Simulation summary

rhombohedral SnAlSbTe4 (#160) (fixed ScSnSbTe4 cell) was studied in r2SCAN+rVV10, where its mean distance to the nearest neighbour equals 2.963 Å and its mean distance from the Al site to its 6 nearest neighbours equals 2.907 Å. Li3Ga (Fm-3m) (-3.6% biaxial strain in the (110) plane, other dimensions held) was studied in r2SCAN, where its mean distance to the nearest neighbour equals 2.644 Å, its shortest distance from Ga to its first shell of neighbours equals 2.649 Å and its longest distance from Ga to its first shell of neighbours equals 2.709 Å. Within r2SCAN, tetragonal intermetallic Ni2CuAl4 (#139) (fixed Ni2CuZn4 cell) is found to have a mean distance to the nearest neighbour of 2.463 Å and a mean distance from the Al site to its 12 nearest neighbours of 2.653 Å. Within PBEsol, CaIrRhO6 (P312) (on the lattice of BaIrRhO6) is found to have a mean distance to the nearest neighbour of 2.022 Å and a mean distance from the Ca site to its 6 nearest neighbours of 2.592 Å. monoclinic sodium aluminum selenide NaAlSe2 (#15) (+1.6% biaxial (001) strain at constant perpendicular cell length) was studied in HSE06, where its mean distance to the nearest neighbour equals 2.539 Å, its shortest distance from Al to its first shell of neighbours equals 2.402 Å and its longest distance from Al to its first shell of neighbours equals 2.405 Å. Within r2SCAN, tetragonal intermetallic Ti2NiGa (#123) (fixed Sc2NiGa cell) is found to have a mean distance to the nearest neighbour of 2.772 Å and a mean distance from the Ti site to its 14 nearest neighbours of 3.001 Å. rhombohedral intermetallic Ta2V3Cr (#166) (fixed Zr2V3Cr cell) was studied in r2SCAN, where its mean distance to the nearest neighbour equals 2.621 Å and its mean distance from the Ta site to its 16 nearest neighbours equals 3.060 Å. AgCu2Br4 (I-4) (on the lattice of AgCu2I4) was studied in r2SCAN, where its mean distance to the nearest neighbour equals 2.509 Å and its mean distance from the Br site to its 3 nearest neighbours equals 2.570 Å. Within PBEsol, cubic intermetallic HfTa (#227) (fixed HfW cell) is found to have a mean distance to the nearest neighbour of 2.845 Å and a mean distance from the Ta site to its 8 nearest neighbours of 2.845 Å. Ru2O2IBr3 (P1) (on the lattice of Nb2O2IBr3) was studied in r2SCAN+rVV10, where its mean distance to the nearest neighbour equals 2.250 Å and its mean distance from the Ru site to its 2 nearest neighbours equals 1.939 Å. tetragonal sodium copper carbide NaCuC2 (#123) (+1% strain along the [100] axis, no transverse cell relaxation) was studied in r2SCAN, where its mean distance to the nearest neighbour equals 1.761 Å, its shortest distance from C to its first shell of neighbours equals 1.245 Å and its longest distance from C to its first shell of neighbours equals 1.245 Å. rhombohedral niobium titanium carbide Nb2Ti2C3 (#160) (fixed Nb2V2C3 cell) was studied in r2SCAN, where its mean distance to the nearest neighbour equals 2.104 Å and its mean distance from the Ti site to its first shell of neighbours equals 2.124 Å. Within r2SCAN, cubic intermetallic CaAg2In (#225) (fixed YAg2In cell) is found to have a mean distance to the nearest neighbour of 3.011 Å and a mean distance from the Ca site to its 8 nearest neighbours of 3.011 Å. Within r2SCAN, orthorhombic Si3CSn2 (#44) (+1.5% biaxial (100) strain at constant perpendicular cell length) is found to have a mean distance to the nearest neighbour of 2.339 Å, a shortest distance from C to its first shell of neighbours of 2.120 Å and a longest distance from C to its first shell of neighbours of 2.333 Å. Within r2SCAN, monoclinic CdSnGeZnO4 (#6) ([010], [001] shear strain component = +3%) is found to have a mean distance to the nearest neighbour of 2.000 Å, a shortest distance from Ge to its first shell of neighbours of 1.934 Å and a longest distance from Ge to its first shell of neighbours of 2.570 Å. Within r2SCAN+rVV10, monoclinic zirconium tungsten sulfide Zr2WS6 (#12) (remark: doubtful: the cells may be in different spin or electronic states, so their differences needn't come from the stated change) is found to have a mean distance to the nearest neighbour of 2.485 Å and a mean distance from the W site to its 6 nearest neighbours of 2.449 Å. InBN2 (P-4m2) (+3% uniaxial strain along [001], other dimensions held) was studied in r2SCAN, where its mean distance to the nearest neighbour equals 1.802 Å, its shortest distance from B to its first shell of neighbours equals 1.688 Å and its longest distance from B to its first shell of neighbours equals 1.688 Å. Within r2SCAN, anatase titanium dioxide (#141) ([001], [100] shear strain component = +4.5%) is found to have a mean distance to the nearest neighbour of 1.930 Å, a shortest distance from Ti to its first shell of neighbours of 1.928 Å and a longest distance from Ti to its first shell of neighbours of 1.991 Å. Within r2SCAN, monoclinic NbAsP (#12) ([001], [010] shear strain component = +1.2%) is found to have a mean distance to the nearest neighbour of 2.546 Å, a shortest distance from As to its first shell of neighbours of 2.400 Å and a longest distance from As to its first shell of neighbours of 2.781 Å. LaTaAs (P4/nmm) (on the lattice of LaZrAs) was studied in r2SCAN, where its mean distance to the nearest neighbour equals 2.915 Å and its mean distance from the Ta site to its 8 nearest neighbours equals 2.887 Å. Within r2SCAN, TaSi2 (Cmcm) (on the lattice of ZrSi2) is found to have a mean distance to the nearest neighbour of 2.606 Å and a mean distance from the Ta site to its 10 nearest neighbours of 2.815 Å. Within HSE06, CuAgZnGeS4 (I-4) (+3.38% shear strain between [110] and [001]) is found to have a mean distance to the nearest neighbour of 2.301 Å, a shortest distance from Ag to its first shell of neighbours of 2.512 Å and a longest distance from Ag to its first shell of neighbours of 2.524 Å. Within r2SCAN, MgHgZn2Se4 (P3m1) (on the lattice of MgHgZn2S4) is found to have a mean distance to the nearest neighbour of 2.392 Å and a mean distance from the Se site to its 4 nearest neighbours of 2.426 Å. Within r2SCAN, trigonal Ga2B6N5P3 (#156) (fixed Al2B6N5P3 cell) is found to have a mean distance to the nearest neighbour of 1.706 Å and a mean distance from the Ga site to its first shell of neighbours of 1.873 Å. Within r2SCAN, tetragonal Ti2LaSi2N (#139) (fixed LaRu2Si2N cell) is found to have a mean distance to the nearest neighbour of 2.091 Å and a mean distance from the Ti site to its 4 nearest neighbours of 2.395 Å. Zr2RuZn (P4/mmm) (on the lattice of Ti2RuZn) was studied in r2SCAN, where its mean distance to the nearest neighbour equals 2.679 Å and its mean distance from the Zr site to its 14 nearest neighbours equals 2.858 Å. Within r2SCAN, LiCuSc2Se4 (I-42m) (+5.4% shear strain between [100] and [001]) is found to have a mean distance to the nearest neighbour of 2.490 Å, a shortest distance from Cu to its first shell of neighbours of 2.441 Å and a longest distance from Cu to its first shell of neighbours of 2.456 Å. L10 CuAu (#123) (-2.4% strain along the [001] axis, no transverse cell relaxation) was studied in r2SCAN, where its mean distance to the nearest neighbour equals 2.679 Å and its shortest distance from Cu to its first shell of neighbours equals 2.679 Å. tetragonal niobium silicide Nb2Si (#140) (fixed Zr2Si cell) was studied in r2SCAN, where its mean distance to the nearest neighbour equals 2.748 Å and its mean distance from the Nb site to its 15 nearest neighbours equals 3.218 Å. Within HSE06, tetragonal ordered Hg0.2Zn0.8Te (#119) ([100], [001] shear strain component = +1.2%) is found to have a mean distance to the nearest neighbour of 2.678 Å, a shortest distance from Te to its first shell of neighbours of 2.658 Å and a longest distance from Te to its first shell of neighbours of 2.816 Å. tetragonal intermetallic YPt4CuGa2 (#123) (fixed YRh4CuGa2 cell) was studied in r2SCAN, where its mean distance to the nearest neighbour equals 2.633 Å and its mean distance from the Pt site to its 13 nearest neighbours equals 2.809 Å. trigonal Ti2SSe2Te (#156) (fixed Hf2SSe2Te cell) was studied in r2SCAN+D3(BJ), where its mean distance to the nearest neighbour equals 2.588 Å and its mean distance from the Ti site to its 6 nearest neighbours equals 2.623 Å.